{"compound": "cubic Cl6CsNaRbY", "space_group": "F-43m", "method": "SevenNet-0 (machine-learned potential)", "remark": "doubtful: the cell and its end members may not have kept one structure", "energy of mixing from Cs2NaYCl6 and Rb2NaYCl6 in the Fm-3m structure [meV/atom]": 0.412}